| compound | space group | functional | result |
|---|---|---|---|
| monoclinic SmHoO2Se | P21/m | r2SCAN shifted to the HSE06 gap | n(589 nm) for E ⊥ bc 2.23; b-axis refractive index at 589 nm 2.29; c-axis refractive index at 589 nm 2.39 |
| CdCo(AsO4)(OH) | Pnma | r2SCAN+U shifted to the HSE06 gap | n (E ∥ a, λ = 589 nm) 1.89; b-axis refractive index at 589 nm 1.90; c-axis refractive index at 589 nm 1.93 |
| Cs3Ca2Br3Cl4 | Immm | r2SCAN+rVV10 shifted to the HSE06 gap | n (E ∥ a, λ = 589 nm) 1.68; b-axis refractive index at 589 nm 1.69; c-axis refractive index at 589 nm 1.69 |
| KLiSeF6 | P312 | r2SCAN shifted to the HSE06 gap | no(589 nm) 1.60; c-axis refractive index at 589 nm 1.59 |
| NaSnClF2 | P21/m | r2SCAN shifted to the HSE06 gap | refractive index for 589 nm light polarised at an angle of 39° to the a-axis 1.76; b-axis refractive index at 589 nm 1.89; principal refractive index at 589 nm (axis inclined 29° to c) 1.89 |
| triclinic C6H8Li2O10S2 | P-1 | r2SCAN+rVV10 shifted to the HSE06 gap | refractive index for 589 nm light polarised at an angle of 21° to the a-axis 1.55; principal refractive index at 589 nm (19° from b) 1.76; principal refractive index at 589 nm (axis inclined 30° to c) 1.84 |
| chalcopyrite ZnGeSb2 | - | r2SCAN+rVV10 shifted to the HSE06 gap | no(589 nm) 4.19; c-axis refractive index at 589 nm 3.58 |
| monoclinic C6H8ClCuN2 | C2/c | r2SCAN+rVV10 shifted to the HSE06 gap | refractive index at 589 nm nearly parallel to a* 1.79; b-axis refractive index at 589 nm 1.96; principal refractive index at 589 nm (axis inclined 5° to c) 2.51 |
| orthorhombic C10H6O4N4 | Fmmm | r2SCAN+rVV10 shifted to the HSE06 gap | n (E ∥ a, λ = 589 nm) 1.54; b-axis refractive index at 589 nm 2.23; c-axis refractive index at 589 nm 2.24 |
| monoclinic C7H7N5S | C2/c | r2SCAN+rVV10 shifted to the HSE06 gap | refractive index for 589 nm light polarised at an angle of 30° to the a-axis 1.60; b-axis refractive index at 589 nm 2.03; principal refractive index at 589 nm (axis inclined 24° to c) 2.25 |
| rhombohedral CaMgSbI | R-3m | r2SCAN+rVV10 shifted to the HSE06 gap | no(589 nm) 2.81; c-axis refractive index at 589 nm 2.73 |
| TlPbCoCl5 | C2/c | r2SCAN+U+rVV10 shifted to the HSE06 gap | refractive index n for 589 nm light polarised almost normal to the a–b plane 1.91; refractive index for 589 nm light polarised at an angle of 3° to the a-axis 1.93; b-axis refractive index at 589 nm 1.97 |
| TlMoHCl6 | P1 | r2SCAN+U+rVV10 shifted to the HSE06 gap | principal refractive index at 589 nm (33° from b) 1.98; refractive index for 589 nm light polarised at an angle of 57° to the a-axis 2.33; c-axis refractive index at 589 nm 2.53 |
| monoclinic NaCeSiS4 | P21/m | r2SCAN shifted to the HSE06 gap | index of refraction at 589 nm for light polarized perpendicular to the ab-plane 2.04; b-axis refractive index at 589 nm 2.07; refractive index for 589 nm light polarised at an angle of 3° to the a-axis 2.11 |
| monoclinic CaCuScTe3 | P21/m | r2SCAN+rVV10 shifted to the HSE06 gap | refractive index for 589 nm light polarised at an angle of 36° to the a-axis 3.39; b-axis refractive index at 589 nm 3.78; principal refractive index at 589 nm (axis inclined 49° to c) 4.25 |
| tetragonal niobium oxide trifluoride (NbOF3) | P42/mnm | r2SCAN+rVV10 shifted to the HSE06 gap | no(589 nm) 1.72; c-axis refractive index at 589 nm 2.21 |